Simulation summary

Calculations on ordered PtSi0.5Ge1.5 (space group Pn-3m) with SevenNet-l3i5 (machine-learned potential) yield an arithmetic mean of the Voigt and Reuss shear moduli of 8.50 GPa, a Young's modulus (Voigt–Reuss–Hill average) of 24.90 GPa, a highest Γ-point phonon frequency of the simulation cell of 227.4 cm-1, an alloy formation enthalpy from the Fm-3m parent compounds PtSi2 and PtGe2 of 30.15 meV atom⁻¹, an isotropic Poisson ratio (VRH) of 0.464 and a longitudinal sound velocity vl (polycrystalline) of 3.569 km/s.